| crystal | space group | case | method | result |
|---|---|---|---|---|
| V6IrAl | Pm-3 | neutral H interstitial, 32-atom cell | PBEsol | N(E) within ~0.4 eV of EF 0.948 states/eV per atom |
| GaMn | R-3m | - | HSE12s | N(E) within ~0.4 eV of EF 0.425 states/eV per atom; spin polarization near the Fermi level -29.49 %; max. atomic spin moment ms 4.009 μB |
| Hf3Zr4N7 | R3 | neutral Zr vacancy (site 1 of 2), 28-atom cell | r2SCAN | N(E) within ~0.4 eV of EF 0.237 states/eV per atom |
| Ir5Y2P2 | P4/mmm | neutral phosphorus vacancy, 36-atom cell | r2SCAN | N(E) within ~0.4 eV of EF 0.468 states/eV per atom |
| Hf2STe3 | Pm | P substituting for Te (site 2 of 3), 1 in 12 | BEEF-vdW | N(E) within ~0.4 eV of EF 0.218 states/eV per atom |
| Zr2Ti3Al | P-62c | neutral Ti interstitial, 36-atom cell | SCAN+rVV10 | N(E) within ~0.4 eV of EF 1.052 states/eV per atom |
| Ti5Ga2C3 | R-3m | neutral Ti-on-Ga antisite, 40-atom cell | SOGGA | N(E) within ~0.4 eV of EF 0.426 states/eV per atom |
| L12 Al3Ti | - | indium incorporated on the titanium sublattice, 1 in 8 | BEEF-vdW | N(E) within ~0.4 eV of EF 0.552 states/eV per atom |
| AuY4AsSe2 | P2/m | neutral gold vacancy, 32-atom cell | HSE12s | N(E) within ~0.4 eV of EF 0.449 states/eV per atom |
| Fe5Co3B8 | Cm | Zn substituting for Co (site 1 of 2), 1 in 6 | PBEsol | N(E) within ~0.4 eV of EF 0.702 states/eV per atom; spin polarization near the Fermi level -41.65 %; net spin magnetisation per cell 7.152 μB; max. atomic spin moment ms 1.026 μB |
| Au2ZrHf | P4mm | - | r2SCAN+rVV10 | N(E) within ~0.4 eV of EF 0.480 states/eV per atom |
| Cu2AgSbSe4 | I-42m | bismuth incorporated on the antimony sublattice, 1 in 4 | r2SCAN+rVV10 | N(E) within ~0.4 eV of EF 0.343 states/eV per atom |
| Ga3Fe5 | Cmmm | ruthenium incorporated on the iron sublattice (site 1 of 3), 20% Ru | HSE06 | N(E) within ~0.4 eV of EF 0.297 states/eV per atom; spin polarization near the Fermi level -6.87 %; net spin magnetisation per cell 12.65 μB; max. atomic spin moment ms 3.182 μB |
| AlPdPt | Pnma | zinc incorporated on the aluminum sublattice, 1 in 8 | HSE06 | N(E) within ~0.4 eV of EF 0.264 states/eV per atom |
| ZrHf2Co6Si6 | C2/m | - | r2SCAN | N(E) within ~0.4 eV of EF 0.481 states/eV per atom |
| Ga4N2PSb | Pmm2 | neutral Ga-on-Sb antisite, 32-atom cell | PBEsol | N(E) within ~0.4 eV of EF 0.149 states/eV per atom |